compound; symmetry; system; functional; result
Y₃Ni₆Ga₂; Im-3m, no. 229; -; r2SCAN with the coupling to phonons; Sommerfeld constant γ from r2SCAN 21.64 mJ/(mol K²)
MgCdSn₂P₄; I-4, no. 82; temperature: 300; PBEsol; "lattice thermal conductivity along the most conductive direction at room temperature from the Boltzmann transport equation with PBEsol 12.72 W m⁻¹ K⁻¹; PBEsol-BTE mean phonon thermal conductivity at room temperature neglecting phonon-isotope scattering 13.32 W m⁻¹ K⁻¹; τ_4ph⁻¹/τ_tot⁻¹ of heat-carrying modes (300 K, BTE, PBEsol) 16.5 %; phonon mean free path at 50% cumulative lattice thermal conductivity at room temperature (BTE, PBEsol) 297.9 nm; κ_L along a at room temperature (PBEsol, phonon BTE) 12.72 W m⁻¹ K⁻¹; κ_L along b at room temperature (BTE, PBEsol) 12.72 W m⁻¹ K⁻¹"
3R delafossite YCuO₂; -; -; HSE06; "calculated minimum vertical gap between the valence and conduction bands 4.02 eV; calculated density 5.00 g/cc; formation energy ΔE_cp relative to the most competing phases -16 meV atom⁻¹"
FeTi3S6; P-31c; (10-10) surface; r²SCAN; surface energy 0.57 J/m2